Calculated properties

When C15H7FO2 (No. 2) is calculated with r²SCAN+rVV10, the shear modulus G is 5.3 GPa, the Young's modulus is 14.1 GPa, the Poisson's ratio is 0.33, the mass per unit volume is 1.59 g/cc, the inverse volume compressibility is 12.7 GPa and the universal anisotropy factor AU is 6.5.
When Cu2CoFe3(PO4)6 (No. 1) is calculated with r²SCAN+U, the number of 3p electrons per phosphorus atom in filled states is 1.0, the EF-referenced center of mass of the occupied P 3p partial DOS is -5.17 eV, the number of 2p electrons per oxygen atom in filled states is 5.1 and the EF-referenced center of mass of the occupied O 2p partial DOS is -3.03 eV.